Relaxed structures from a DFT study of the reaction Al(CH3)2Cl* → Al(CH3)2* + Cl* on Al-terminated Al3Ta(110) precovered with 3.6 N(CH3)2 per nm²

They can include metastable forms and reference structures, such as a clean host or a free molecule. Learned potentials proposed many of the starting structures, and made any amorphous part.

A slab (Al66C10H30N5Ta18), relaxed in rev-vdW-DF2 with the first 48 atoms held:
129
Lattice="10.8783 0 0 -2.7196 12.8247 0 0 0 25" pbc="T T F"
Al 1.36 2.138 6
Al 4.079 2.138 6
Al 6.799 2.138 6
Al 9.518 2.138 6
Al -1.36 6.412 6
Al 1.36 6.412 6
Al 4.079 6.412 6
Al 6.799 6.412 6
Al -1.36 10.687 6
Al 1.36 10.687 6
Al 4.079 10.687 6
Al 6.799 10.687 6
Al 0 0 7.36
Ta 2.72 0 7.36
Al 5.439 0 7.36
Ta 8.159 0 7.36
Ta 0 4.275 7.36
Al 2.72 4.275 7.36
Ta 5.439 4.275 7.36
Al 8.159 4.275 7.36
Al 0 8.55 7.36
Ta 2.72 8.55 7.36
Al 5.439 8.55 7.36
Ta 8.159 8.55 7.36
Al 1.36 2.138 8.72
Al 4.079 2.138 8.72
Al 6.799 2.138 8.72
Al 9.518 2.138 8.72
Al -1.36 6.412 8.72
Al 1.36 6.412 8.72
Al 4.079 6.412 8.72
Al 6.799 6.412 8.72
Al -1.36 10.687 8.72
Al 1.36 10.687 8.72
Al 4.079 10.687 8.72
Al 6.799 10.687 8.72
Ta 0 0 10.079
Al 2.72 0 10.079
Ta 5.439 0 10.079
Al 8.159 0 10.079
Al 0 4.275 10.079
Ta 2.72 4.275 10.079
Al 5.439 4.275 10.079
Ta 8.159 4.275 10.079
Ta 0 8.55 10.079
Al 2.72 8.55 10.079
Ta 5.439 8.55 10.079
Al 8.159 8.55 10.079
Al 1.373 2.134 11.435
Al 4.075 2.146 11.433
Al 6.798 2.147 11.411
Al 9.529 2.137 11.414
Al 1.338 6.424 11.421
Al 4.094 6.415 11.424
Al 1.357 10.692 11.38
Al 4.08 10.69 11.393
Al 6.804 10.677 11.38
Al 6.805 6.415 11.498
Al 9.508 6.422 11.495
Al -1.37 10.68 11.493
Ta 2.717 8.55 12.745
Ta 0.019 12.788 12.73
Ta 0.003 4.264 12.752
Ta 5.445 4.278 12.76
Ta 8.138 8.551 12.768
Ta 5.443 12.818 12.8
Al 8.161 4.299 12.944
Al 5.434 8.537 12.89
Al -0.031 8.571 12.941
Al 5.433 0.023 12.999
Al 2.727 4.288 12.956
Al -2.679 12.795 13.035
Al 6.793 2.16 14.043
Al 9.535 2.154 14.044
Al 1.366 10.695 13.975
Al 4.057 10.684 14.014
Al 6.79 10.652 13.967
Al 1.371 2.148 14.142
Al 4.093 2.148 14.131
Al 1.397 6.413 14.101
Al 4.067 6.452 14.126
Al -1.301 6.41 14.397
Al 6.762 6.46 14.4
Al -1.385 10.652 14.409
N 2.746 2.187 15.619
N 0.289 6.653 15.707
N 5.193 6.796 15.724
H 2.672 0.083 15.77
N 8.165 6.042 15.768
H 0.241 8.765 15.813
H 5.337 8.916 15.757
H 2.796 4.265 15.982
H 7.263 4.123 16.108
H 9.027 4.12 16.224
H 0.336 4.584 16.16
H 5.133 4.749 16.246
H 8.305 8.107 16.249
N -1.482 10.696 16.283
C 2.727 0.958 16.428
C 8.128 4.717 16.444
C 0.544 7.909 16.425
C 4.991 8.093 16.397
H 7.296 10.437 16.383
C 2.796 3.322 16.544
H 3.922 8.263 16.623
C 0.432 5.552 16.674
C 5.028 5.731 16.728
H 1.619 8.016 16.668
H 0.586 10.927 16.685
C 8.213 7.139 16.767
H 3.64 0.884 17.05
C 8.158 10.683 17.031
H 1.847 0.953 17.097
H 1.928 3.305 17.226
H 3.711 3.274 17.162
H 1.42 5.603 17.166
H 4.03 5.791 17.2
C -0.381 10.845 17.212
H 5.554 8.141 17.344
H 9.073 7.025 17.443
H 7.308 7.154 17.39
H -0.022 7.944 17.369
H 8.055 4.841 17.536
H -0.331 5.615 17.468
H 5.777 5.816 17.534
H 7.936 11.667 17.499
H 8.174 9.931 17.851
H -0.31 9.979 17.903
H -0.494 11.738 17.858
